Simulation summary

Crystal; System; Theory; Remark; Ground-state As partial charge from intrinsic atomic orbitals [e]
Al₂O₃/In₀.₅Ga₀.₅As(110) interface; "As atom (bonded to 2 Ga at 2.46 Å and 1 In at 2.67 Å; 2.5 Å from the defect's centre; 0.5 Å into the In0.5Ga0.5As from the interface) at a Ga dangling bond (backed by three As) (charge +1; 1.3 Å into the In0.5Ga0.5As from the interface) in a stack"; HSE06; "one small model of the interface; the alloy is an ordered stand-in"; -0.26